First-principles data

As8Se3 [R-3m] was studied in rVV10, where its lattice parameter along the a axis equals 3.855 Å and its cell length c equals 61.31 Å. Within SevenNet-l3i5 (machine-learned potential), the Fᵢ× defect in GaAl₃As₃Sb [Pmm2] (32-atom supercell, elemental reference states) is found to have a defect formation enthalpy ΔH_f of -3.3 eV. Within r²SCAN+D3(BJ), the Si(Ga) defect (next to 1 Ga and 3 Se) in In₂Ga₂Se₃Te [P1] (sublattice concentration 1/8) is found to have a lattice parameter along the a axis of 3.982 Å, a b-axis lattice constant of 6.935 Å, a cell length c of 8.567 Å, a ⟨d_NN⟩ (dopant site, 4-fold coordination) of 2.389 Å and a volume change per atom of -0.149 %. Within DFT-r2SCAN, the Xeᵢ× defect in LiRuF₆ [P312] (24-atom supercell, elemental reference states) is found to have a defect formation enthalpy ΔH_f of 5.4 eV.